When titanium dioxide (TiO2) (space group P3121, no. 152) is calculated with DFT-PBEsol, the lattice constant a is 5.712 Å, the lattice constant c is 6.273 Å, the density is 2.245 g/cm³, the mean distance to the nearest neighbour is 1.808 Å, the shortest distance from Ti to its first shell of neighbours is 1.808 Å and the longest distance from Ti to its first shell of neighbours is 1.808 Å. Experimentally, TiO2 (phase not stated) has a density of 4.1 g/cm³.
We ran DFT-PBE on Fe3NiC4 (space group Cm, no. 8) (remark: doubtful) and found that its lattice constant a is 7.421 Å.
When Cu6InAuS4 (space group R-3, no. 148) (-0.5% biaxial strain parallel to (10-10)) is calculated with DFT-PBEsol, the lattice constant a is 5.697 Å and the lattice constant c is 20.22 Å.
We ran DFT-PBE on antiperovskite ZnCNi3 and found that its lattice constant a is 3.769 Å, its density is 7.862 g/cm³, its mean distance to the nearest neighbour is 2.041 Å, its shortest distance from Zn to its first shell of neighbours is 2.665 Å and its longest distance from Zn to its first shell of neighbours is 2.665 Å.
We ran DFT-PBE on Mn3FeP8 (space group P2/m) and found that its lattice constant a is 5.049 Å, its lattice constant b is 2.722 Å, its lattice constant c is 11.51 Å and its β of the conventional cell is 90.10 °.
We ran DFT-PBEsol on ZrPtNi2Si4 (space group Pm) and found that its lattice constant a is 5.020 Å, its lattice constant b is 3.537 Å, its lattice constant c is 6.324 Å, its density is 7.652 g/cm³, its mean distance to the nearest neighbour is 2.350 Å and its β of the conventional cell is 94.16 °.
When AlB3N4 (space group Imm2, no. 44) is calculated with PBE+D3(BJ), the lattice constant a is 2.640 Å, the lattice constant b is 12.67 Å, the lattice constant c is 4.707 Å, the density is 2.434 g/cm³ and the mean distance to the nearest neighbour is 1.500 Å.
We ran DFT (LDA) on Cd4Te3Se (space group P-43m, no. 215) (+3% biaxial strain parallel to (111)) and found that its lattice constant a is 6.397 Å, its density is 5.792 g/cm³, its mean distance to the nearest neighbour is 2.712 Å, its shortest distance from Se to its first shell of neighbours is 2.659 Å, its longest distance from Se to its first shell of neighbours is 2.680 Å and its strain normal to the (111) plane is -2.608 %.
We ran rev-vdW-DF2 on Ni2OSBr2 (space group Pmm2, no. 25) (under 1.5 GPa) and found that its lattice constant a is 3.292 Å, its lattice constant b is 4.248 Å, its lattice constant c is 7.609 Å, its density is 5.076 g/cm³, its mean distance to the nearest neighbour is 2.206 Å and its shortest distance from Br to its first shell of neighbours is 2.365 Å.
We ran DFT-PBE on HoSc3V4Si4 (space group Pm, no. 6) and found that its lattice constant a is 6.952 Å, its lattice constant b is 3.650 Å, its lattice constant c is 8.117 Å and its β of the conventional cell is 90.30 °.
We ran DFT-PBEsol on TlAlSSe (space group R3m, no. 160) (+0.75% biaxial strain parallel to (0001)) and found that its lattice constant a is 3.683 Å, its lattice constant c is 22.47 Å, its density is 6.462 g/cm³, its mean distance to the nearest neighbour is 2.676 Å, its shortest distance from Se to its first shell of neighbours is 2.565 Å and its longest distance from Se to its first shell of neighbours is 2.565 Å.
When Yb2SO (space group P4/mmm, no. 123) (+1% biaxial strain parallel to (001)) is calculated with DFT-PBE (remark: doubtful), the lattice constant a is 3.742 Å, the mean distance to the nearest neighbour is 2.630 Å, the shortest distance from O to its first shell of neighbours is 2.630 Å and the longest distance from O to its first shell of neighbours is 2.646 Å.